First-principles data

LAK on r2SCAN geometries run on rutile GeO2 (P42/mnm) with Nb/(Nb+Ge) = 4.17% (1.5×10²¹ cm⁻³), non-SOC calculation, ordered array of neutral impurities, host at its undoped r2SCAN lattice constants (remark: not checked against measurements) finished: percentage contribution of niobium to the conduction band minimum (CBM) = 0.4 %, difference in conduction band edge energy between spin channels (minority minus majority) = 0.007 eV